First-principles data

Task: estimate the r2SCAN+rVV10 result for a chromium aluminum carbide (0001) (P63/mmc)/hafnium oxide (111) (Fm-3m) stack (remark: this method failed a lab check: work of separation).
Answer: work of separation (WoS) 2.11 J/m2